NaSr3MoO6 in C2/c by r²SCAN+U → formation energy from the elements -2.7 eV/atom
RbAlSi3O8 in P-1 by r2SCAN → shortest Si–O bond length 1.59 Å, shortest Al–O bond length 1.74 Å, shortest Rb–O bond length 2.97 Å
silver iron tin selenide (Ag₂FeSnSe₄) in Pmn2₁, No. 31 by r²SCAN+rVV10 shifted to the HSE06 gap → calculated offset of the absorption onset above the band gap 0.06 eV, absorption threshold for vertical transitions at α = 10 μm⁻¹ 1.39 eV, coefficient of direct absorption for 589 nm light 15 per μm, η_max of an ideal 0.5 μm thick solar cell (direct transitions only) 28.8 %
potassium thallium lead chloride (KTlPb₂Cl₈) in P2/m, No. 10 by r²SCAN+rVV10 → mean atomic volume 31 Å³ per atom
nitrosyl bromide in P2₁/c, No. 14 by r²SCAN+rVV10 → shortest N–O bond length 1.11 Å, shortest N–Br bond length 2.45 Å
Na2ZrSb2Se6 in C2/m by r²SCAN+rVV10 → electron effective mass for density of states calculations 3.4 mₑ, effective density of states at the conduction band edge at 300 K 1.5e+20 per cm³, energy difference between the first and second conduction bands 0.10 eV, hole effective mass 0.28 mₑ, m_h* (DOS) 0.88 mₑ, valence band effective density of states N_v at 300 K 2.1e+19 per cm³
manganese cobalt gallium germanide (Mn₄Co₈Ga₃Ge) in R-3m, No. 166 by r2SCAN → magnetisation μ_0M 1.15 T, DOS spin polarization at E_F 40 %
Sm₂Zn(SO₄)₂(TeO₃)₂ in P-1, No. 2 by r²SCAN shifted to the HSE06 gap → index of refraction at 589 nm for light polarized 31° from the c-axis 1.78, refractive index n at 55° from [010] (λ = 589 nm) 1.84, refractive index n at 22° from [100] (λ = 589 nm) 1.87
magnesium gallium antimonide (MgGaSb) in Pnma, No. 62 by r2SCAN → imaginary part of the dielectric constant due to interband transitions at 3 eV 26, imaginary part of the dielectric constant due to interband transitions at 5 eV 5.0
K3ErSi2O7 in P63/mcm by HSE06 (remark: 4f levels left out) → calculated lowest direct bandgap 5.37 eV
ytterbium silver gold silicide (YbAgAuSi₂) in I-4m2, No. 119 by r2SCAN → Yb 5d projected DOS at the Fermi level (states/eV per Yb atom) 0.30, Yb 4f projected DOS at the Fermi level (states/eV per Yb atom) 0.95, Ag 4d projected DOS at the Fermi level (states/eV per Ag atom) 0.062, Au 5d projected DOS at the Fermi level (states/eV per Au atom) 0.082, Si 3p projected DOS at the Fermi level (states/eV per Si atom) 0.25
intermetallic SrSnBi in Cm, No. 8 by r²SCAN+rVV10 → ω_p 2.30 eV, r.m.s. Fermi speed 5.39 ×10⁵ m/s, product of electrical resistivity ρ and carrier mean free path λ 55.5 ×10⁻¹⁶ Ω m², minimum plasma frequency 1.22 eV, maximum Drude plasma frequency 3.22 eV, ρ × λ (best axis) 31.9 ×10⁻¹⁶ Ω m²